{"formula": "LaOsCl", "sg": "P-3m1", "xc": "r²SCAN+rVV10", "heat of formation [eV per atom]": -1.33}
{"formula": "Fe3Ni2Cu3", "sg": "P4mm", "xc": "r2SCAN meta-GGA", "heat of formation [eV per atom]": 0.04}
{"formula": "Ca9Sn3O2", "sg": "P-3m1", "xc": "r2SCAN meta-GGA", "heat of formation [eV per atom]": -1.44}
{"formula": "CoNi3", "sg": "P63/mmc", "xc": "r2SCAN meta-GGA", "heat of formation [eV per atom]": 0.02}
{"formula": "ZnSnO", "sg": "R3m", "xc": "r²SCAN+rVV10", "heat of formation [eV per atom]": -1.06}
{"formula": "CsPbBi", "sg": "Pnma", "xc": "r2SCAN meta-GGA", "heat of formation [eV per atom]": -0.39}
{"formula": "Pd2AuGaO5", "sg": "P21/m", "xc": "r2SCAN meta-GGA", "heat of formation [eV per atom]": -0.84}
{"formula": "Sr3La2Sb4", "sg": "P41212", "xc": "r2SCAN meta-GGA", "heat of formation [eV per atom]": -1.33}
{"formula": "CdTe", "sg": "Pnnm", "measured": "CdTe (zincblende, F-43m): formation enthalpy -100.5 kJ/mol (298.15 K)", "xc": "r²SCAN+rVV10", "heat of formation [eV per atom]": -0.48}
{"formula": "Co2CuGe3", "sg": "Cmmm", "xc": "r2SCAN meta-GGA", "heat of formation [eV per atom]": 0.05}
{"formula": "Lu10Mo3Fe15CoAl", "sg": "R3m", "xc": "r2SCAN meta-GGA", "heat of formation [eV per atom]": -0.07}
{"formula": "PtGaAl", "sg": "F-43m", "xc": "r2SCAN meta-GGA", "heat of formation [eV per atom]": -0.81}
{"formula": "AlHfBO5", "sg": "P21/c", "xc": "r2SCAN meta-GGA", "heat of formation [eV per atom]": -3.22}
{"formula": "Mg2CoSe3", "sg": "Pmn21", "xc": "r²SCAN+rVV10", "heat of formation [eV per atom]": -1.06}
{"formula": "Ga2SiO3", "sg": "P63/mmc", "case": "spin polarization neglected", "xc": "r2SCAN meta-GGA", "heat of formation [eV per atom]": -1.93}
{"formula": "Mo3N4", "sg": "Pbcn", "xc": "r2SCAN meta-GGA", "heat of formation [eV per atom]": -0.49}